Computed values

Fm-3m Au(111) on I41/a SrWO4(112) by r2SCAN+rVV10 (remark: this method failed a lab check: work of separation) => work of separation 0.539 J/m²
NiSi(001) [Pnma]/Sc₂O₃(110) [Ia3̄] interface by r2SCAN+rVV10 (remark: this method failed a lab check: work of separation) => work of separation 2.13 J/m²